{"compound": "monoclinic hafnium oxide", "space_group": "P21/c", "system": "nitrogen in an interstitial position next to nitrogen in an interstitial position, charge +1, spin 1/2, about C1 symmetry, nucleus: O with 3 Hf at 2.04 to 2.12 Å, 2.53 Å from the atom with the most spin", "method": "hybrid DFT (HSE06)", "remark": "this charge is never the stable one", "isotropic ¹⁷O hyperfine constant A_iso [MHz]": -10.2, "oxygen-17 anisotropic hyperfine constant b, defined by A∥ = a + 2b [MHz]": -4.29, "site spin magnetisation (Voronoi-cell integration) [electrons]": 0.025, "s-orbital spin population in the atom's PAW sphere [electrons]": 0.001, "p-orbital spin population in the atom's PAW sphere [electrons]": 0.020}
{"compound": "α-quartz SiO2", "space_group": "P3221", "system": "vacancy of O next to a vacancy of O, charge +1, spin 1/2, about C1 symmetry, nucleus: O with 2 Si at 1.61 to 1.64 Å, 1.64 Å from the atom with the most spin, the higher in isotropic coupling's size of 2 such", "method": "r²SCAN on HSE06 geometries", "remark": "this charge is never the stable one; in a test radical the isotropic part was over 25% off the all-electron value", "isotropic ¹⁷O hyperfine constant A_iso [MHz]": -59.1, "oxygen-17 anisotropic hyperfine constant b, defined by A∥ = a + 2b [MHz]": -7.64}
{"compound": "α-alumina", "system": "aluminum-site carbon next to oxygen-site nitrogen, charge -1, spin 1/2, about C1 symmetry, nucleus: O with 1 C at 1.44 Å and 3 Al at 1.94 to 2.13 Å, 1.44 Å from the atom with the most spin", "method": "hybrid DFT (HSE06)", "remark": "this charge is never the stable one", "isotropic ¹⁷O hyperfine constant A_iso [MHz]": -18.1, "oxygen-17 anisotropic hyperfine constant b, defined by A∥ = a + 2b [MHz]": -10.8, "¹⁷O NQCC [MHz]": -8.68, "EFG asymmetry parameter η": 0.24, "site spin magnetisation (Voronoi-cell integration) [electrons]": 0.054, "s-orbital spin population in the atom's PAW sphere [electrons]": 0.002}